DFT results

With DFT-r2SCAN, we obtain for CuAlSTe in I212121 a lowest optical-branch frequency at the BZ center (negative for an imaginary mode) of 59.14 cm-1.
Calculations on Cr5Al in P4/mmm with PET-OMat-S (machine-learned potential) yield a lowest optical-branch frequency at the BZ center (negative for an imaginary mode) of 139.7 cm-1.
With DFT-r2SCAN, we obtain for Cr8Al3C in P422 a lowest optical-branch frequency at the BZ center (negative for an imaginary mode) of 78.20 cm-1.
With rVV10, we obtain for PbP2Te4 in R-3m (on the lattice of PbAs2Te4) a lowest optical-branch frequency at the BZ center (negative for an imaginary mode) of -94.44 cm-1.
With CHGNet 0.3.0 (machine-learned potential), we obtain for Pb2SeTe in R-3m (-1.5% biaxial strain in the (0001) plane) a lowest optical-branch frequency at the BZ center (negative for an imaginary mode) of 11.93 cm-1.
With DFT-r2SCAN, we obtain for Rh2CdHg3 in Cmmm (-1.5% uniaxial strain along [010]) a lowest optical-branch frequency at the BZ center (negative for an imaginary mode) of 60.92 cm-1.
With PET-OMat-S (machine-learned potential), we obtain for Cu2HgBrCl2I in P1 (+0.8% biaxial strain in the (001) plane) a lowest optical-branch frequency at the BZ center (negative for an imaginary mode) of 32.36 cm-1.
With DFT (LDA), we obtain for Ti3In in I4/mmm (+1% uniaxial strain along [001]) a lowest optical-branch frequency at the BZ center (negative for an imaginary mode) of 130.3 cm-1.